First-principles data

At the optB88-vdW level, CaCu2Si [P63/mmc] (remark: doubtful) shows a density of states within about 0.4 eV of the Fermi level of 0.343 states/eV per atom. At the r2SCAN-L level, Ca2Pt3PdAl4 [P-4m2] shows a density of states within about 0.4 eV of the Fermi level of 0.487 states/eV per atom. At the HSE06 level, a Sn(Co) center (12-fold site) in Co2Al5 [P6_3/mmc] (1 out of 8) shows a density of states within about 0.4 eV of the Fermi level of 0.281 states/eV per atom. At the PBEsol level, Ru substituting for Al (site 1 of 2) in D022 TaAl3 [I4/mmm] (1 in 27) shows a density of states within about 0.4 eV of the Fermi level of 0.330 states/eV per atom. At the r2SCAN level, an Al(Y) (q = 0) center in Y2Cu4GaAl3 [P-4m2] (30-atom host supercell) shows a density of states within about 0.4 eV of the Fermi level of 0.403 states/eV per atom. At the r2SCAN level, Sr4In2N [I4_1/amd] shows a density of states within about 0.4 eV of the Fermi level of 0.422 states/eV per atom. According to r2SCAN, a Sc(Y) center in Y3Rh2NiIn3 [P31m] (1 out of 9) has a density of states within about 0.4 eV of the Fermi level of 0.615 states/eV per atom. At the PBEsol level, a Co(Mn) center in Mn2IrN [P-6m2] (1 out of 18) shows a density of states within about 0.4 eV of the Fermi level of 1.006 states/eV per atom. At the HSE06 level, a He(i) (q = 0) center in Ti3WAl2 [P4/mmm] (24-atom host supercell) shows a density of states within about 0.4 eV of the Fermi level of 0.442 states/eV per atom. According to PBEsol, a Va(Ta) (q = 0) center (site 1 of 2) in Ta3WTi2C6 [P-1] (24-atom host supercell) has a density of states within about 0.4 eV of the Fermi level of 0.283 states/eV per atom. According to PBEsol, a Va(Pd) (q = 0) center (next to 10 Mg) in SrMg9Pd3 [P-1] (26-atom host supercell) has a density of states within about 0.4 eV of the Fermi level of 0.462 states/eV per atom. According to PBEsol, a Va(Fe) (q = 0) center in TiFeNiAl [F-43m] (32-atom host supercell) has a density of states within about 0.4 eV of the Fermi level of 0.663 states/eV per atom, a spin polarisation near the Fermi level of 11.06 %, a net spin moment of the cell of 3.509 μB and a largest spin moment on one atom of 0.509 μB.